Computed values

one Sn atom on free-standing graphene with a divacancy rebuilt as three pentagons and three heptagons was studied in RPBE on r2SCAN+rVV10 geometries (remark: not checked against measurements), where its barrier to pass through the sheet from where it lands equals 7.45 eV.